Task: estimate the HSE06 on r2SCAN geometries result for a Ga atom (bonded to 4 O; 3.44 Å from the defect) at an O vacancy holding one H (charge +1; as H on metal; the missing O was bonded to 3 In and 1 Zn; nearest metals Zn at 1.9 Å, In at 2.0 Å, In at 2.4 Å, In at 2.4 Å and Ga at 3.5 Å) in am-InGaZnO4 (remark: such values missed their lab check; a learned potential made the glass).
Answer: nuclear quadrupole coupling constant C_Q of ⁷¹Ga 12.4 MHz